First-principles data

PET-OMat-S (machine-learned potential) run on NaAg2TlSe2 (P-3m1) finished: lowest zone-center optical phonon frequency (negative if imaginary) = 34.08 cm^-1
PBEsol run on AgIn5 (I4/mcm, tetragonal) finished: lowest zone-center optical phonon frequency (negative if imaginary) = 33.51 cm^-1
PBEsol run on Pd5Ag2Sb (I4/mmm, tetragonal) finished: lowest zone-center optical phonon frequency (negative if imaginary) = 97.67 cm^-1
HSE06+D3(BJ) run on C3H5AuClN (P21/m, monoclinic) finished: lowest zone-center optical phonon frequency (negative if imaginary) = 30.37 cm^-1
SevenNet-l3i5+D3(BJ) (machine-learned potential) run on Bi2TaNbO8 (P2/c, monoclinic) finished: lowest zone-center optical phonon frequency (negative if imaginary) = 42.30 cm^-1
PET-OMat-S (machine-learned potential) run on Ta2MnIr2NiZn2 (P-4m2, tetragonal) finished: lowest zone-center optical phonon frequency (negative if imaginary) = 79.66 cm^-1
MACE-MPA-0 (machine-learned potential) run on Ca5Tl4Sn (P4/mmm, tetragonal) finished: lowest zone-center optical phonon frequency (negative if imaginary) = 29.46 cm^-1
LDA run on ordered Al0.5Ga0.5 (Cmcm, orthorhombic), at the lattice parameters of AlSb finished: lowest zone-center optical phonon frequency (negative if imaginary) = -45.78 cm^-1
PET-OMAD-S (machine-learned potential) run on PtCuSn6 (R-3, rhombohedral) finished: lowest zone-center optical phonon frequency (negative if imaginary) = 47.65 cm^-1
PBEsol run on MgTaCo2 (Fm-3m, cubic) finished: lowest zone-center optical phonon frequency (negative if imaginary) = 187.6 cm^-1, optical reflectance for 589 nm light = 58.29 %, optical constant n at 589 nm = 4.291, extinction coefficient κ (λ = 589 nm) = 3.627, optical constant n at 193 nm = 1.036, extinction coefficient κ (λ = 193 nm) = 1.750
PET-OMat-S (machine-learned potential) run on Mg6S2SeTe3 (P3m1, trigonal) finished: lowest zone-center optical phonon frequency (negative if imaginary) = 23.06 cm^-1
SevenNet-0 (machine-learned potential) run on PbMoF6 (R-3m, rhombohedral) finished: lowest zone-center optical phonon frequency (negative if imaginary) = -81.66 cm^-1
SevenNet-0 (machine-learned potential) run on ZnGa5 (Cmmm, orthorhombic) (remark: doubtful: it relaxed to a cell whose proportions differ from the given one's by over 8%) finished: lowest zone-center optical phonon frequency (negative if imaginary) = 29.31 cm^-1
PET-MAD-S 1.6 (machine-learned potential) run on Pd2C (I4/mcm, tetragonal) finished: lowest zone-center optical phonon frequency (negative if imaginary) = -271.6 cm^-1
PBEsol run on Mn2CoPt (P4/mmm, tetragonal) finished: lowest zone-center optical phonon frequency (negative if imaginary) = 135.2 cm^-1
SevenNet-l3i5 (machine-learned potential) run on VNbMoMn (P42/mmc, tetragonal) finished: lowest zone-center optical phonon frequency (negative if imaginary) = 105.5 cm^-1
PBEsol run on AlPt (P4/mmm, tetragonal) finished: lowest zone-center optical phonon frequency (negative if imaginary) = 224.1 cm^-1
MACE-MPA-0 (machine-learned potential) run on SnAl2C (R-3m) finished: lowest zone-center optical phonon frequency (negative if imaginary) = 40.32 cm^-1
rVV10 run on C8H6S2 (P21/c, monoclinic) finished: lowest zone-center optical phonon frequency (negative if imaginary) = 35.27 cm^-1
SevenNet-0 (machine-learned potential) run on RuAgF6 (P-31c, trigonal) finished: lowest zone-center optical phonon frequency (negative if imaginary) = 42.90 cm^-1
PET-OMAD-S (machine-learned potential) run on TaAlRu (Pmma, orthorhombic) finished: lowest zone-center optical phonon frequency (negative if imaginary) = 73.67 cm^-1
PBEsol run on MnFeRhGe (F-43m, cubic) finished: lowest zone-center optical phonon frequency (negative if imaginary) = 207.3 cm^-1
r²SCAN run on Cs2GeI4 (I4/mmm, tetragonal) finished: lowest zone-center optical phonon frequency (negative if imaginary) = -46.21 cm^-1
PET-MAD-S 1.6 (machine-learned potential) run on BeAg2PbTe4 (Ama2, orthorhombic) finished: lowest zone-center optical phonon frequency (negative if imaginary) = 27.34 cm^-1